Relaxed structures from a DFT study of these cases:
- atomic C on the ferromagnetic Ni(111) surface; 2.1 C atoms/nm²
- subsurface interstitial C under the ferromagnetic Ni(111) surface; 2.1 C atoms/nm²
- inward diffusion of C at the ferromagnetic Ni(111) surface; 2.1 C atoms/nm²
- outward diffusion of C at the ferromagnetic Ni(111) surface; 2.1 C atoms/nm²
- the transition state for diffusion of C into the ferromagnetic Ni(111) surface; 2.1 C atoms/nm²

They can include metastable forms, forms that only their symmetry keeps from distorting, and reference structures, such as a clean host or a free molecule. Many lattices were held, and may come from another functional. Learned potentials proposed many of the starting structures, and made any amorphous part.

A slab (1 C and 54 Ni atoms, net moment 30.1 μB), relaxed in rev-vdW-DF2 with the first 18 atoms held:
55
Lattice="7.4071 0 0 -3.7035 6.4147 0 0 0 23.6" pbc="T T F"
Ni 0 1.425 5.5
Ni 2.469 1.425 5.5
Ni 4.938 1.425 5.5
Ni -1.234 3.564 5.5
Ni 1.234 3.564 5.5
Ni 3.703 3.564 5.5
Ni -2.469 5.702 5.5
Ni 0 5.702 5.5
Ni 2.469 5.702 5.5
Ni 1.234 0.713 7.516
Ni 3.704 0.713 7.516
Ni 6.172 0.713 7.516
Ni 0 2.851 7.516
Ni 2.469 2.851 7.516
Ni 4.938 2.851 7.516
Ni -1.234 4.989 7.516
Ni 1.234 4.989 7.516
Ni 3.704 4.989 7.516
Ni 0 0.002 9.533
Ni 2.469 0 9.531
Ni 4.938 0 9.531
Ni -1.233 2.138 9.533
Ni 1.233 2.138 9.533
Ni 3.704 2.137 9.53
Ni -2.467 4.277 9.53
Ni 0 4.276 9.53
Ni 2.467 4.277 9.53
Ni 2.47 1.427 11.548
Ni 4.936 1.427 11.548
Ni -1.236 3.565 11.548
Ni 1.236 3.565 11.548
Ni 3.703 3.564 11.535
Ni -2.469 5.701 11.548
Ni 0 5.702 11.547
Ni 2.469 5.701 11.548
Ni 0 1.426 11.555
Ni 1.231 0.715 13.561
Ni 3.703 0.718 13.562
Ni 6.175 0.715 13.561
Ni 0 2.849 13.561
Ni 2.467 2.85 13.561
Ni 4.94 2.85 13.561
Ni -1.238 4.988 13.562
Ni 1.238 4.988 13.562
Ni 3.703 4.992 13.561
Ni 3.703 2.142 15.549
Ni 0 4.305 15.549
Ni 2.471 4.276 15.549
Ni 4.936 4.276 15.549
Ni -1.211 6.402 15.549
Ni 1.21 6.402 15.549
Ni 1.27 2.16 15.646
Ni 6.137 2.16 15.646
Ni 3.703 6.374 15.646
C 0 1.426 16.635

A slab (1 C and 54 Ni atoms, net moment 29 μB), relaxed in rev-vdW-DF2 with the first 18 atoms held:
55
Lattice="7.4071 0 0 -3.7035 6.4147 0 0 0 23.6" pbc="T T F"
Ni 0 1.425 5.5
Ni 2.469 1.425 5.5
Ni 4.938 1.425 5.5
Ni -1.234 3.564 5.5
Ni 1.234 3.564 5.5
Ni 3.703 3.564 5.5
Ni -2.469 5.702 5.5
Ni 0 5.702 5.5
Ni 2.469 5.702 5.5
Ni 1.234 0.713 7.516
Ni 3.704 0.713 7.516
Ni 6.172 0.713 7.516
Ni 0 2.851 7.516
Ni 2.469 2.851 7.516
Ni 4.938 2.851 7.516
Ni -1.234 4.989 7.516
Ni 1.234 4.989 7.516
Ni 3.704 4.989 7.516
Ni 0.001 0 9.534
Ni 2.468 0 9.534
Ni -1.234 2.139 9.529
Ni 1.234 2.139 9.529
Ni 3.703 2.139 9.529
Ni -2.469 4.277 9.534
Ni 0 4.276 9.529
Ni 2.468 4.276 9.529
Ni 1.234 6.414 9.529
Ni 0.003 1.43 11.546
Ni 2.465 1.43 11.546
Ni 4.938 1.426 11.524
Ni -1.23 3.565 11.546
Ni 1.234 3.564 11.544
Ni 3.698 3.565 11.546
Ni 0.002 5.697 11.546
Ni 2.467 5.697 11.546
Ni -2.469 5.702 11.56
Ni 1.234 0.714 13.581
Ni 3.667 0.693 13.559
Ni 6.208 0.692 13.558
Ni 0.014 2.86 13.568
Ni 2.454 2.86 13.568
Ni 4.937 2.892 13.559
Ni -1.234 4.989 13.582
Ni 1.234 4.973 13.568
Ni 3.702 4.989 13.581
C 4.937 1.425 14.73
Ni 1.234 2.131 15.565
Ni -2.47 4.308 15.604
Ni -0.008 4.281 15.566
Ni 2.476 4.281 15.565
Ni -3.677 6.399 15.604
Ni -1.262 6.399 15.604
Ni -1.159 2.182 15.751
Ni 3.627 2.182 15.752
Ni 1.234 6.327 15.752

A slab (1 C and 54 Ni atoms, net moment 29.3 μB), relaxed in rev-vdW-DF2 with the first 18 atoms held:
55
Lattice="7.4071 0 0 -3.7035 6.4147 0 0 0 23.6" pbc="T T F"
Ni 0 1.425 5.5
Ni 2.469 1.425 5.5
Ni 4.938 1.425 5.5
Ni -1.234 3.564 5.5
Ni 1.234 3.564 5.5
Ni 3.703 3.564 5.5
Ni -2.469 5.702 5.5
Ni 0 5.702 5.5
Ni 2.469 5.702 5.5
Ni 1.234 0.713 7.516
Ni 3.704 0.713 7.516
Ni 6.172 0.713 7.516
Ni 0 2.851 7.516
Ni 2.469 2.851 7.516
Ni 4.938 2.851 7.516
Ni -1.234 4.989 7.516
Ni 1.234 4.989 7.516
Ni 3.704 4.989 7.516
Ni 0 0.008 9.532
Ni 2.469 0.003 9.527
Ni 4.939 0.003 9.527
Ni -1.232 2.137 9.549
Ni 1.232 2.137 9.549
Ni 3.704 2.12 9.518
Ni -2.467 4.275 9.522
Ni 0 4.278 9.532
Ni 2.467 4.275 9.522
Ni 3.704 3.516 11.486
Ni -2.459 5.71 11.517
Ni 0 5.719 11.541
Ni 2.46 5.71 11.518
Ni 0 1.424 11.604
Ni 2.461 1.414 11.575
Ni 4.947 1.413 11.576
Ni -1.234 3.569 11.554
Ni 1.235 3.57 11.554
Ni 3.704 4.91 13.391
Ni -1.206 5.035 13.548
Ni 1.206 5.035 13.548
Ni 3.704 0.759 13.609
Ni 0 2.9 13.593
Ni 2.451 2.859 13.557
Ni 4.956 2.858 13.557
Ni 1.199 0.7 13.694
Ni 6.211 0.698 13.698
C 3.715 5.975 14.854
Ni 2.49 4.596 15.55
Ni -1.246 2.449 15.612
Ni 1.246 2.449 15.613
Ni 3.703 2.4 15.571
Ni 0.001 4.537 15.587
Ni -2.487 4.591 15.552
Ni 2.499 0.27 15.675
Ni 4.904 0.271 15.677
Ni -0.005 0.508 16.317

A slab (1 C and 54 Ni atoms, net moment 30 μB), relaxed in rev-vdW-DF2 with the first 18 atoms held:
55
Lattice="7.4071 0 0 -3.7035 6.4147 0 0 0 23.6" pbc="T T F"
Ni 0 1.425 5.5
Ni 2.469 1.425 5.5
Ni 4.938 1.425 5.5
Ni -1.234 3.564 5.5
Ni 1.234 3.564 5.5
Ni 3.703 3.564 5.5
Ni -2.469 5.702 5.5
Ni 0 5.702 5.5
Ni 2.469 5.702 5.5
Ni 1.234 0.713 7.516
Ni 3.704 0.713 7.516
Ni 6.172 0.713 7.516
Ni 0 2.851 7.516
Ni 2.469 2.851 7.516
Ni 4.938 2.851 7.516
Ni -1.234 4.989 7.516
Ni 1.234 4.989 7.516
Ni 3.704 4.989 7.516
Ni 0 0.001 9.532
Ni -1.234 2.139 9.532
Ni 1.234 2.139 9.532
Ni 3.704 2.14 9.531
Ni -2.469 4.276 9.532
Ni 0 4.276 9.532
Ni 2.469 4.276 9.532
Ni -1.236 6.414 9.531
Ni 1.236 6.414 9.531
Ni 2.47 1.425 11.544
Ni 4.937 1.425 11.544
Ni 3.704 3.562 11.548
Ni -2.467 5.703 11.548
Ni 0 5.704 11.544
Ni 2.467 5.703 11.548
Ni 0 1.427 11.552
Ni -1.234 3.564 11.552
Ni 1.234 3.564 11.552
Ni 3.703 4.99 13.541
Ni 1.233 0.709 13.566
Ni 3.704 0.713 13.559
Ni 6.174 0.709 13.566
Ni 0 2.852 13.571
Ni 2.472 2.855 13.565
Ni 4.935 2.855 13.565
Ni -1.239 4.99 13.565
Ni 1.239 4.99 13.565
Ni 2.491 0.013 15.55
Ni 4.916 0.012 15.55
Ni 0 0.06 15.619
Ni -1.234 2.14 15.562
Ni 1.233 2.14 15.562
Ni 3.703 2.113 15.55
Ni -2.418 4.247 15.62
Ni 2.418 4.247 15.62
Ni 0 4.275 15.562
C 3.704 4.99 16.574

A slab (1 C and 54 Ni atoms, net moment 29.1 μB), relaxed in rev-vdW-DF2 with the first 18 atoms held:
55
Lattice="7.4071 0 0 -3.7035 6.4147 0 0 0 23.6" pbc="T T F"
Ni 0 1.425 5.5
Ni 2.469 1.425 5.5
Ni 4.938 1.425 5.5
Ni -1.234 3.564 5.5
Ni 1.234 3.564 5.5
Ni 3.703 3.564 5.5
Ni -2.469 5.702 5.5
Ni 0 5.702 5.5
Ni 2.469 5.702 5.5
Ni 1.234 0.713 7.516
Ni 3.704 0.713 7.516
Ni 6.172 0.713 7.516
Ni 0 2.851 7.516
Ni 2.469 2.851 7.516
Ni 4.938 2.851 7.516
Ni -1.234 4.989 7.516
Ni 1.234 4.989 7.516
Ni 3.704 4.989 7.516
Ni 2.477 0.003 9.53
Ni 4.938 0 9.531
Ni 7.4 0.003 9.53
Ni 3.705 2.13 9.53
Ni 6.172 2.13 9.53
Ni -2.469 4.276 9.503
Ni 0.007 4.281 9.53
Ni 2.462 4.281 9.53
Ni 1.235 2.138 9.553
Ni -1.176 3.53 11.521
Ni 3.644 3.53 11.521
Ni -2.469 5.77 11.521
Ni -0.002 1.425 11.586
Ni 2.471 1.424 11.586
Ni 4.938 1.399 11.562
Ni 1.234 3.566 11.586
Ni 0.023 5.715 11.562
Ni 2.446 5.715 11.562
C -2.469 4.277 12.597
Ni 1.235 0.738 13.642
Ni 3.699 0.716 13.608
Ni 6.177 0.716 13.608
Ni 0.022 2.838 13.641
Ni 2.448 2.838 13.641
Ni 1.234 4.984 13.608
Ni 4.938 2.79 13.682
Ni -1.181 5.02 13.682
Ni 3.65 5.02 13.682
Ni 4.938 0 15.599
Ni 1.235 2.138 15.648
Ni 0.002 0.011 15.651
Ni 2.468 0.011 15.651
Ni -1.224 2.134 15.651
Ni 3.694 2.134 15.651
Ni -2.469 4.276 15.697
Ni 0.009 4.269 15.651
Ni 2.46 4.269 15.651

A slab (1 C and 54 Ni atoms, net moment 29.4 μB), relaxed in rev-vdW-DF2 with the first 18 atoms held:
55
Lattice="7.4071 0 0 -3.7035 6.4147 0 0 0 23.6" pbc="T T F"
Ni 0 1.425 5.5
Ni 2.469 1.425 5.5
Ni 4.938 1.425 5.5
Ni -1.234 3.564 5.5
Ni 1.234 3.564 5.5
Ni 3.703 3.564 5.5
Ni -2.469 5.702 5.5
Ni 0 5.702 5.5
Ni 2.469 5.702 5.5
Ni 1.234 0.713 7.516
Ni 3.704 0.713 7.516
Ni 6.172 0.713 7.516
Ni 0 2.851 7.516
Ni 2.469 2.851 7.516
Ni 4.938 2.851 7.516
Ni -1.234 4.989 7.516
Ni 1.234 4.989 7.516
Ni 3.704 4.989 7.516
Ni 0 0.001 9.532
Ni 2.47 0.001 9.532
Ni 4.938 0 9.513
Ni -1.233 2.137 9.532
Ni 1.235 2.138 9.538
Ni 3.703 2.137 9.532
Ni -2.469 4.276 9.531
Ni 0.001 4.276 9.532
Ni 2.468 4.276 9.532
Ni 4.938 1.416 11.538
Ni -1.228 3.559 11.538
Ni 3.698 3.559 11.537
Ni -2.468 5.708 11.537
Ni 0.009 5.706 11.538
Ni 2.461 5.706 11.537
Ni -0.002 1.423 11.561
Ni 2.472 1.423 11.561
Ni 1.235 3.566 11.561
Ni 1.236 0.728 13.587
Ni 3.709 0.709 13.574
Ni 6.169 0.71 13.574
Ni 0.016 2.84 13.589
Ni 2.455 2.84 13.588
Ni 4.939 2.827 13.567
Ni -1.213 4.999 13.564
Ni 1.235 4.992 13.574
Ni 3.682 5.001 13.562
C 4.935 4.28 14.707
Ni 0.004 0 15.606
Ni 2.469 0.001 15.607
Ni -1.227 2.134 15.608
Ni 1.237 2.135 15.598
Ni 3.701 2.134 15.608
Ni 0.005 4.27 15.608
Ni 2.469 4.269 15.606
Ni 1.236 6.412 15.565
Ni -2.465 4.27 16.42
